Relaxed structures from a DFT study of these cases:
- an O vacancy with added H near the interface of amorphous Al2O3 on bixbyite In2O3(001)
- an O vacancy near the interface of amorphous Al2O3 on bixbyite In2O3(001)

They can include metastable forms and reference structures, such as a clean host or a free molecule. Learned potentials proposed many of the starting structures, and made any amorphous part.

A periodic cell (Al44In48O137, charge +2), relaxed in r2SCAN:
229
Lattice="10.1571 0 0 0 10.1571 0 0 0 26.5713" pbc="T T T"
O 9.585 3.221 0
O 6.455 4.015 0.114
O 1.964 4.498 0.295
O 3.861 9.47 0.343
In 2.67 7.768 0.945
In 7.852 2.682 1.11
In 0.071 4.94 1.106
In 7.6 7.744 1.135
In 0.205 9.829 1.055
In 5.277 0.563 1.244
In 2.693 2.758 1.244
In 5.343 5.426 1.264
O 9.299 1.229 2.087
O 1.187 6.43 2.135
O 6.298 9.083 2.126
O 4.187 4.024 2.234
O 3.993 6.784 2.33
O 1.702 9.161 2.405
O 3.646 1.319 2.548
O 8.712 4.115 2.487
O 6.784 6.332 2.524
O 9.063 8.649 2.464
O 6.487 1.73 2.624
O 1.348 3.617 2.683
In 7.809 0.106 3.315
In 2.64 5.231 3.308
In 0.459 7.746 3.644
In 9.95 2.654 3.678
In 5.499 7.751 3.658
In 4.897 2.66 3.763
In 2.641 0.135 3.988
In 7.765 5.207 4.06
O 1.32 1.681 4.833
O 6.415 3.663 4.841
O 9.084 6.792 4.808
O 3.981 8.701 4.767
O 8.716 1.25 4.873
O 3.626 4.12 4.913
O 1.706 6.331 4.884
O 6.767 9.177 4.855
O 6.286 6.422 5.239
O 1.228 9.086 5.212
O 4.071 1.314 5.282
O 9.179 4.01 5.267
In 0.126 0.472 6.213
In 2.651 2.68 6.216
In 7.748 2.677 6.225
In 5.186 4.883 6.234
In 0.13 5.562 6.213
In 2.645 7.751 6.21
In 7.725 7.76 6.198
In 5.2 9.94 6.198
O 6.302 1.34 7.185
O 1.227 4.022 7.226
O 4.068 6.414 7.224
O 9.154 9.099 7.18
O 1.684 1.256 7.588
O 6.756 4.099 7.582
O 8.692 6.338 7.565
O 6.382 8.723 7.634
O 3.617 9.175 7.564
O 9.076 1.706 7.652
O 3.98 3.638 7.677
O 1.312 6.787 7.655
In 7.716 0.147 8.382
In 2.646 5.208 8.424
In 9.913 7.754 8.735
In 0.453 2.679 8.755
In 5.526 2.676 8.752
In 4.833 7.767 8.75
In 2.651 0.132 9.1
In 7.709 5.24 9.092
O 9.058 3.662 9.874
O 6.357 6.804 9.88
O 1.29 8.707 9.896
O 8.672 9.19 9.929
O 6.751 1.256 9.95
O 3.981 1.727 9.951
O 1.683 4.109 10.024
O 3.598 6.314 9.998
O 1.235 1.332 10.337
O 6.265 4.05 10.337
O 9.156 6.432 10.357
O 4.053 9.104 10.362
In 0.071 9.983 11.234
In 5.179 0.514 11.304
In 2.628 2.648 11.338
In 7.703 2.723 11.269
In 0.083 4.854 11.291
In 5.17 5.566 11.322
In 2.623 7.719 11.284
In 7.689 7.793 11.252
O 9.163 1.386 12.248
O 6.265 9.137 12.324
O 4.052 4.038 12.416
O 1.167 6.339 12.449
O 6.772 6.369 12.61
O 1.621 9.121 12.622
O 6.339 1.832 12.657
O 8.695 4.134 12.665
O 9.031 8.804 12.656
O 3.602 1.24 12.797
O 1.275 3.538 12.761
O 3.918 6.792 12.764
In 7.697 0.231 13.384
In 2.574 5.111 13.554
In 5.507 7.707 13.818
In 0.33 7.766 13.753
In 4.761 2.7 13.926
In 9.876 2.718 13.886
In 7.897 5.381 14.148
In 2.712 10.029 14.112
O 8.512 1.501 14.927
O 8.903 7.074 14.919
O 6.588 3.807 15.042
O 4.303 9.064 15.013
O 6.994 9.149 15.059
O 3.069 3.529 15.19
O 1.44 1.105 15.277
O 5.663 1.387 15.287
O 6.118 6.359 15.279
O 9.542 4.274 15.351
O 2.278 6.021 15.408
O 1.427 8.604 15.412
Al 7.146 2.249 15.695
Al 5.568 9.92 15.871
Al 8.136 8.218 16.039
Al 6.12 5.001 16.318
Al 3.058 4.834 16.547
Al 0.769 9.952 16.517
Al 2.075 2.256 16.567
Al 1.838 7.252 16.665
Al 10.053 4.875 16.897
O 9.404 9.107 16.93
O 4.731 4.389 17.141
O 1.536 3.93 17.33
O 0.236 6.585 17.294
O 7.15 2.276 17.441
O 7.534 5.026 17.391
O 3.498 2.024 17.468
O 7.268 7.72 17.467
O 5.946 9.959 17.541
O 0.894 1.193 17.632
O 2.979 6.273 17.725
O 1.614 8.686 17.892
Al 4.478 3.08 18.393
Al 10.026 8.101 18.436
O 9.486 4.11 18.451
Al 7.67 6.388 18.506
Al 7.836 3.486 18.554
Al 6.716 0.958 18.676
Al 6.072 8.475 18.709
O 4.408 8.523 19.122
Al 0.895 3.793 19.181
Al 2.766 8.809 19.321
Al 0.914 0.791 19.352
O 5.237 1.817 19.474
Al 3.074 5.965 19.466
O 6.338 6.79 19.532
O 9.012 6.998 19.539
O 6.563 4.111 19.602
O 3.744 4.18 19.581
O 9.95 9.534 19.641
O 7.114 9.65 19.65
O 2.556 0.339 19.812
O 7.92 1.99 19.769
O 1.514 5.149 20.03
O 0.478 2.326 20.099
O 2.171 7.432 20.247
Al 5.956 5.476 20.693
Al 8.489 9.63 20.735
Al 4.078 0.913 20.788
Al 6.42 2.654 20.863
O 4.255 6.206 20.988
Al 8.625 6.727 21.331
Al 9.212 2.344 21.375
Al 3.722 3.997 21.397
O 3.187 2.298 21.634
Al 1.613 6.171 21.617
O 5.672 1.201 21.735
O 5.426 3.991 21.775
O 7.336 5.67 21.785
O 7.993 8.318 21.846
O 3.789 9.49 21.802
O 9.185 0.608 21.916
O 7.732 3.015 22.009
O 10.063 6.093 22.087
Al 3.981 7.693 22.068
O 0.092 3.355 22.436
O 2.412 4.607 22.4
Al 1.767 2.818 22.755
O 2.434 7.285 22.817
O 1.467 0.971 22.963
Al 6.985 4.191 23.135
Al 2.954 0.042 23.183
Al 10.129 0.116 23.384
O 5.242 7.638 23.355
Al 6.949 8.247 23.356
Al 5.774 1.158 23.482
Al 10.01 4.872 23.452
O 0.112 8.601 23.92
O 6.918 9.972 23.983
O 4.144 0.93 24.125
O 6.209 2.711 24.155
O 8.469 4.626 24.204
O 6.157 5.35 24.185
O 7.966 7.34 24.441
O 1.558 3.248 24.526
Al 1.786 7.706 24.506
O 0.892 5.889 24.556
O 2.543 9.335 24.612
O 9.456 1.078 24.756
Al 4.837 6.316 24.855
O 4.079 4.547 25.183
Al 2.319 4.904 25.214
Al 7.51 5.766 25.288
Al 7.925 0.334 25.384
O 3.152 6.792 25.44
Al 9.471 7.768 25.378
Al 0.449 2.272 25.548
Al 5.259 3.259 25.546
Al 3.239 0.463 25.732
O 6.014 6.714 26.273
O 0.9 8.082 26.293
O 8.627 9.136 26.301
O 4.216 2.01 26.428
O 1.593 1.185 26.47
O 6.933 1.155 26.514
O 8.806 6.33 26.554
